We ran r²SCAN+rVV10 on Al0.67Sc0.33N (wurtzite), Ga content 16.7% of cation sites (stress-free, one quasi-random Al24Sc16Ga8N48 cell) and found that its mean Bader charge of Al is 2.49 e, its mean Bader charge of Sc is 1.88 e, its mean Bader charge of Ga is 1.64 e and its mean Bader charge of N is -2.15 e.

We ran r²SCAN+rVV10 on polar orthorhombic HfO2 whose cation sites are 6.25% Al and 3.12% Ce, with 1.56% of the O sites vacant to compensate (stress-free, one quasi-random Hf29Al2CeO63 cell) and found that its mean Bader charge of Al is 2.60 e, its mean Bader charge of Hf is 2.73 e, its mean Bader charge of Ce is 2.37 e and its mean Bader charge of O is -1.37 e.

When P42/nmc tetragonal ZrO2, Al on 6.25% of cation sites, compensating O vacancies on 1.56% of O sites (clamped to the polar phase's (001) plane at -2% biaxial strain, in its own lowest orientation, one quasi-random Zr30Al2O63 cell) is calculated with r²SCAN+rVV10, the mean Bader charge of Al is 2.59 e, the mean Bader charge of Zr is 2.69 e and the mean Bader charge of O is -1.36 e.

When layered hexagonal (held flat) AlN with Sc on 41.7% of the cation sites (clamped to the wurtzite phase's (0001) plane at -3% biaxial strain, one quasi-random Al28Sc20N48 cell) is calculated with r²SCAN+rVV10, the mean Bader charge of Al is 2.51 e, the mean Bader charge of Sc is 1.84 e and the mean Bader charge of N is -2.23 e.

When sphalerite-type AlN with Yb occupying 25% of the cation sublattice (stress-free, one quasi-random Al36Yb12N48 cell) is calculated with r²SCAN+rVV10, the mean Bader charge of Al is 2.48 e, the mean Bader charge of Yb is 1.89 e and the mean Bader charge of N is -2.33 e.

We ran r²SCAN+rVV10 on layered hexagonal (held flat) AlN with In on 33.3% of the cation sites (stress-free, one quasi-random Al32In16N48 cell) and found that its mean Bader charge of Al is 2.51 e, its mean Bader charge of In is 1.63 e and its mean Bader charge of N is -2.22 e.

When wurtzite AlN alloyed with Li and Ta at 12.5% and 12.5% of the cation sites, respectively (stress-free, one quasi-random Al36Li6Ta6N48 cell) is calculated with r²SCAN+rVV10, the mean Bader charge of Al is 2.50 e, the mean Bader charge of Ta is 2.53 e, the mean Bader charge of Li is 0.87 e and the mean Bader charge of N is -2.30 e.

When wurtzite AlN alloyed with Zn and Ti at 8.33% and 8.33% of the cation sites, respectively (stress-free, one quasi-random Al40Zn4Ti4N48 cell) is calculated with r²SCAN+rVV10, the mean Bader charge of Al is 2.50 e, the mean Bader charge of Zn is 1.10 e, the mean Bader charge of Ti is 2.04 e and the mean Bader charge of N is -2.35 e.

When wurtzite Al0.67Sc0.33N alloyed with Zn and Si at 8.33% and 8.33% of the cation sites, respectively (stress-free, one quasi-random Al24Sc16Si4Zn4N48 cell) is calculated with r²SCAN+rVV10, the mean Bader charge of Al is 2.49 e, the mean Bader charge of Sc is 1.88 e, the mean Bader charge of Si is 3.13 e, the mean Bader charge of Zn is 1.09 e and the mean Bader charge of N is -2.22 e.

When Al0.67Sc0.33N (wurtzite), B content 16.7% of cation sites ((0001) film at +2% biaxial strain, one quasi-random Al24Sc16B8N48 cell) is calculated with r²SCAN+rVV10, the mean Bader charge of Al is 2.49 e, the mean Bader charge of Sc is 1.90 e, the mean Bader charge of B is 2.25 e and the mean Bader charge of N is -2.26 e.

When wurtzite AlN alloyed with Ga and Gd at 8.33% and 8.33% of the cation sites, respectively (stress-free, one quasi-random Al40Ga4Gd4N48 cell) is calculated with r²SCAN+rVV10, the mean Bader charge of Al is 2.49 e, the mean Bader charge of Ga is 1.64 e, the mean Bader charge of Gd is 1.84 e and the mean Bader charge of N is -2.37 e.

We ran r²SCAN+rVV10 on Al0.67Sc0.33N (wurtzite), Ga content 16.7% of cation sites ((0001) film at +2% biaxial strain, one quasi-random Al24Sc16Ga8N48 cell) and found that its mean Bader charge of Al is 2.49 e, its mean Bader charge of Sc is 1.90 e, its mean Bader charge of Ga is 1.63 e and its mean Bader charge of N is -2.15 e.

We ran r²SCAN+rVV10 on polar orthorhombic (Pca21) Hf0.5Zr0.5O2 with Al on 6.25% of the cation sites and compensating vacancies on 1.56% of the O sites ((111) film at -1% biaxial strain, one quasi-random Hf15Zr15Al2O63 cell) and found that its mean Bader charge of Al is 2.59 e, its mean Bader charge of Hf is 2.73 e, its mean Bader charge of Zr is 2.68 e and its mean Bader charge of O is -1.37 e.

When polar orthorhombic (Pca21) HfO2 with Al on 3.12% of the cation sites and Ta on 3.12% of the cation sites (stress-free, one quasi-random Hf30AlTaO64 cell) is calculated with r²SCAN+rVV10, the mean Bader charge of Al is 2.60 e, the mean Bader charge of Hf is 2.73 e, the mean Bader charge of Ta is 3.04 e and the mean Bader charge of O is -1.37 e.

When wurtzite AlN alloyed with Ga and La at 12.5% and 12.5% of the cation sites, respectively (stress-free, one quasi-random Al36Ga6La6N48 cell) is calculated with r²SCAN+rVV10, the mean Bader charge of Al is 2.49 e, the mean Bader charge of La is 1.79 e, the mean Bader charge of Ga is 1.62 e and the mean Bader charge of N is -2.29 e.

We ran r²SCAN+rVV10 on wurtzite AlN alloyed with Ca and Zr at 8.33% and 8.33% of the cation sites, respectively (stress-free, one quasi-random Al40Ca4Zr4N48 cell) and found that its mean Bader charge of Al is 2.49 e, its mean Bader charge of Ca is 1.43 e, its mean Bader charge of Zr is 2.30 e and its mean Bader charge of N is -2.39 e.